First-principles data

Calculations on the Σ3 (112)[1-10] symmetric tilt grain boundary in rock-salt TiC with RPBE (remark: not checked against measurements) yield a separation energy of 3.98 J/m².
Calculations on the Σ85 (760)[001] symmetric tilt grain boundary in fcc Ir with PBEsol (remark: not checked against measurements; a lower structure may exist; the work of separation may be too high; may not be converged; may depend on the cell's size) yield a separation energy of 5.52 J/m².
Calculations on CsCl-type RuAl with a Σ13 (320)[001] symmetric tilt grain boundary with r2SCAN (remark: not checked against measurements; may depend on the cell's size) yield a separation energy of 3.46 J/m².
Calculations on the Σ33 (554)[1-10] symmetric tilt grain boundary in fcc Al with RPBE (remark: not checked against measurements) yield a separation energy of 1.22 J/m².
With r2SCAN, we obtain for the Σ43 (556)[1-10] symmetric tilt grain boundary in bcc Nb (remark: not checked against measurements; a lower structure may exist) a separation energy of 3.74 J/m².
With RPBE, we obtain for the asymmetric Σ9[1-10](771)/(-5-57) tilt GB of an fcc Ag bicrystal (remark: not checked against measurements; a lower structure may exist) a separation energy of 0.90 J/m².
With r2SCAN, we obtain for [1-100] symmetric tilt grain boundary with (11-27) boundary plane in hcp Hf (remark: not checked against measurements; may depend on the cell's size) a separation energy of 3.32 J/m².
Calculations on the (201)[010] STGB in rutile TiO2 with HSE06 (remark: not checked against measurements; may depend on the cell's size) yield a separation energy of 1.02 J/m².
Calculations on the Σ25 (430)[001] symmetric tilt grain boundary in CsCl-type IrAl with r2SCAN (remark: not checked against measurements; a lower structure may exist; may depend on the cell's size) yield a separation energy of 3.03 J/m².
With PBEsol, we obtain for [1-210] symmetric tilt grain boundary with (30-32) boundary plane in hcp Os (remark: not checked against measurements) a separation energy of 6.00 J/m².
With r2SCAN, we obtain for the C11b MoSi2(110)/B/C11b MoSi2(110) junction with 7.1 B atoms/nm² (bottom layer named first, in-plane close-packed directions parallel) (remark: this method missed its lab check; an idealized interface; a lower structure may exist) a work of separation at the weakest cut of 3.41 J/m².
With PBEsol, we obtain for the Σ33 [1-10] symmetrical tilt boundary on the (118) plane in b.c.c. molybdenum (remark: not checked against measurements) a separation energy of 5.20 J/m².
With RPBE, we obtain for the θ-CuAl2(110)/F (8.2 nm⁻²)/θ-CuAl2(110) junction with Al termination below and Al2 termination above (bottom layer named first, in-plane close-packed directions parallel) (remark: the same calculation in r2SCAN missed its lab check; an idealized interface) a work of separation at the weakest cut of 0.23 J/m².
Calculations on the Σ37 (43-70) twin boundary in WC-type TaN with RPBE (remark: not checked against measurements) yield a separation energy of 3.52 J/m².
Calculations on the Σ7 (0001) twist grain boundary in hcp Zr with r2SCAN (remark: not checked against measurements; r2SCAN puts another bulk phase lower) yield a separation energy of 3.08 J/m².
With PBEsol, we obtain for the Σ21 (111) twist grain boundary in rock-salt MgO (remark: not checked against measurements) a separation energy of 3.96 J/m².